Q: What does DFT (PBEsol) give for Ir₂O₈RuW (P2/m, #10) (remark: doubtful: it includes the strain energy of another functional's geometry)?
A: The energy of mixing ΔE_mix (reference states: WRu₃O₈ and WIr₃O₈, both in space group P2/m) is -6.418 meV atom⁻¹.